Ti-site Sc in L12 TiPd$_3$ (1 of 8 replaced) was studied in MS-PBEl (remark: doubtful: the k-mesh, or the interpolation on it, may be too coarse), where its N(E) within ~0.4 eV of E$_F$ equals 0.236 states/eV per atom.

Cd substituting for In in Sc6In2O (Fm-3m) (1 in 8) was studied in PBEsol, where its N(E) within ~0.4 eV of E$_F$ equals 0.994 states/eV per atom.

Within WC, vanadium-site Sc in B2 VRu (1 of 16 replaced) is found to have a N(E) within ~0.4 eV of E$_F$ of 1.517 states/eV per atom.

Within HISS, neutral interstitial H in Ca$_6$AuAg (I4/mmm, tetragonal) (32-atom supercell) is found to have a N(E) within ~0.4 eV of E$_F$ of 0.679 states/eV per atom.

Within PBEsol, Ga substituting for Co (site 1 of 2) in Ta2Ru3Co3 (Pmm2) (1 in 12) is found to have a N(E) within ~0.4 eV of E$_F$ of 1.054 states/eV per atom.

A neutral N vacancy (site 4 of 4) in Ti5NbC2N4 (P3m1) (48-atom cell) was studied in PBEsol, where its N(E) within ~0.4 eV of E$_F$ equals 0.336 states/eV per atom.

Pb-site In in Ti$_6$Pb$_2$O (P$\bar{3}$m1, trigonal) (1 of 6 replaced) was studied in TM, where its N(E) within ~0.4 eV of E$_F$ equals 1.014 states/eV per atom.

Within PBEsol, Fe-site Co in FePt$_6$Cu (P4/mmm, tetragonal) (1 of 4 replaced) is found to have a N(E) within ~0.4 eV of E$_F$ of 0.932 states/eV per atom, a degree of spin polarisation around E$_F$ of -13.83 %, a total magnetic moment per cell of 14.91 μ_B and a maximum local spin moment of 3.201 μ_B.

HfTi$_2$MoN$_4$ (P$\bar{3}$m1, trigonal) was studied in PBEsol, where its N(E) within ~0.4 eV of E$_F$ equals 0.486 states/eV per atom.

Pt-site Au (8-fold site) in LaPt$_4$Ga$_6$ (P$\bar{6}$m2, hexagonal) (1 of 12 replaced) was studied in r2SCAN, where its N(E) within ~0.4 eV of E$_F$ equals 0.339 states/eV per atom.

Within MN15-L, Mg$_4$RhNi (I422, tetragonal) is found to have a N(E) within ~0.4 eV of E$_F$ of 0.424 states/eV per atom.

Pt substituting for Al (next to 2 Co and 6 Ru) in Ru2CoAl3 (Fmmm) (1 in 12) was studied in LDA, where its N(E) within ~0.4 eV of E$_F$ equals 0.672 states/eV per atom.